[transition-state theory on r²SCAN+rVV10] one ruthenium adatom on a 1×1 commensurate niobium overlayer two atomic layers thick on Mo(110) (remark: not checked against measurements; the added element's arrangement is assumed): hopping rate per path in the easiest direction at 25 °C = 190000 s⁻¹, hopping rate per path in the easiest direction at 100 °C = 4.6e+06 s⁻¹, hopping rate per path in the easiest direction at 250 °C = 1.7e+08 s⁻¹, hopping rate per path in the easiest direction at 400 °C = 1.3e+09 s⁻¹
[DD-PBE0 + transition-state theory with r²SCAN prefactors] two H sitting in one O vacancy of amorphous Ga-Zn oxide having Ga:Zn = 5:1, mean of the values at the individual sites (remark: a learned potential made the glass; not checked against measurements): lg(k/s⁻¹) for the lowest-barrier H jump from metal to metal at 100 °C in charge state 0 = 0.7, lg(k/s⁻¹) for the lowest-barrier H jump from metal to metal at 250 °C in charge state 0 = 4.2, lg(k/s⁻¹) for the lowest-barrier H jump from metal to metal at 400 °C in charge state 0 = 6.1
[LAK ΔSCF on r²SCAN geometries] a-In–Ga–Zn–O with cation ratio In:Ga:Zn = 1:2:1, Zn atom (neighbours O at 1.92, 1.94 and 2.01 Å; H at 1.67 Å; nearest metal Zn at 2.98 Å; 1.67 Å from the defect) at interstitial H (charge -1; as H on metal; nearest metals Zn at 1.7 Å, Ga at 1.9 Å, Zn at 2.6 Å, Ga at 2.9 Å and In at 3.0 Å) (remark: not checked against measurements; a learned potential made the glass; usually not the lowest form at this charge; includes a lasting rearrangement of the glass; without the cell's charged background, about 0.2 eV higher per unit of positive charge): ΔBE(Zn 2p) relative to the Zn mean in the defect-free film = -0.34 eV
[harmonic transition-state theory on rev-vdW-DF2] loss of one Br atom from adsorbed MoOBr4 to the surface, forming MoOBr3* and Br*, on Si-terminated MoSi2(112) in the tetragonal phase (remark: this method missed its lab check on barriers; further bonds break past the saddle): log10 k_b (s⁻¹ per site, unit coverages) at 300 °C = -1.1, log10 of the fraction of gas-phase collisions with the surface that lead to reaction at 300 °C = 0.0
[rev-vdW-DF2] splitting of chemisorbed HN(CH3)2 into adsorbed N(CH3)2 and a hydrogen adatom on Si-terminated NbSi2(10-12) (remark: this method missed its lab check): barrier height from the adsorbed reactant to the transition state = 0.90 eV, E_TS − E(gas-phase reactant) = -0.27 eV
[HSE06 ΔSCF on r²SCAN geometries] a-In–Ga–Zn–O with cation ratio In:Ga:Zn = 1:1:4, metal with a share of the trapped electrons at an O vacancy holding one H (charge -1; with two electrons trapped on metals) (remark: not checked against measurements; a learned potential made the glass; without the cell's charged background, about 0.2 eV higher per unit of positive charge; most sites may ionize in a larger cell; some sites include a lasting rearrangement of the glass; most sites are probably less stable than at charge +1): ΔE_B(In 3d) relative to the In average in the defect-free film (mean of 8 sites where the atom is In) = -0.55 eV, minimum In 3d core-level binding-energy shift over 8 In sites (relative to the In mean in the defect-free film) = -1.16 eV, In 3d core-level binding energy shift relative to the In average in the defect-free film (maximum over 8 sites where the atom is In) = -0.02 eV, ΔE_B(Zn 2p) relative to the Zn average in the defect-free film (mean of 10 sites where the atom is Zn) = -0.07 eV, minimum Zn 2p core-level binding-energy shift over 10 Zn sites (relative to the Zn mean in the defect-free film) = -0.42 eV, Zn 2p core-level binding energy shift relative to the Zn average in the defect-free film (maximum over 10 sites where the atom is Zn) = 0.33 eV
[HSE06 (partly with r²SCAN force constants) + T-matrix and Boltzmann transport] ZnInGaO4 (No. 160), substitutional vanadium impurity at the zinc site, ordered cell, q = +3, no phonon-electron scattering, isotropic average (remark: the same calculation in r2SCAN missed its lab check on dopants that give free carriers; the defect's scattering is probably a little low; the real, disordered material conducts heat much less well): defect density required to reduce the lattice thermal conductivity by 10% at room temperature = 1.5e+19 cm^-3, defect density required to reduce the lattice thermal conductivity by 50% at room temperature = 3.3e+20 cm^-3
[ωB97M-V//ωB97X-D3(BJ)] gaseous Ru(CO)(N2), name: carbonyl(dinitrogen)ruthenium: Ru 4d component of the MO emptied upon vertical ionization = 100 %, hole-orbital RMS radius (vertical ionisation) = 1.1 Å
[r²SCAN on r²SCAN+rVV10 geometries] clean α-Al2O3(0001), I atom (bonded to Al of the surface) of reacted HfI4 (split into HfI3 (on Al and O) and I (on Al)), surface concentration Γ = 0.73 nm⁻² (remark: other products may be lower): I Bader charge (ground state) = -0.80 e, final-state Bader charge of I, including the core-hole charge = 0.04 e, increase in the adsorbate's Bader electron population with the core hole (an overestimate of the charge transfer) = 0.16
[PBEsol + transition-state theory with r²SCAN vibrations] Rh2Si (Pnma), Rh vacancy (remark: the same calculation in r2SCAN missed its lab check on diffusion in compounds): log10 of the defect diffusion coefficient along the a axis in cm²/s at 300 °C = -16.1
[scalar-relativistic MP2] isolated neutral Be–Mo atom pair, energy: CM frame, scattering: classical, potential: repulsive part, state: lowest found (remark: not checked against measurements): transport cross-section σ_tr at E = 100 eV = 2.20 Å², transport cross-section σ_tr at E = 300 eV = 1.20 Å², transport cross-section σ_tr at E = 1000 eV = 0.531 Å², transport cross-section σ_tr at E = 3000 eV = 0.216 Å²
[r²SCAN+rVV10] amorphous SiO2 film surface with an areal OH density of 4.1/nm², bis(ethylbenzene)molybdenum adsorbed on a full inhibitor layer of trimethoxy(propyl)silane (bound by Si(nPr)(OMe)3 + H* → SiC5H13O2* + CH4O; 2.8 per nm²), 1.45 nm² supercell (remark: one patch of a glass that a learned potential made; the slab has a lower form): shortest H···H distance between the molecule and an inhibitor = 2.22 Å, Δz of the precursor's Mo from the undisturbed layer's top heavy atom, positive above it = 2.8 Å, sum of the Bader net atomic charges over the adsorbed molecule = 0.01 e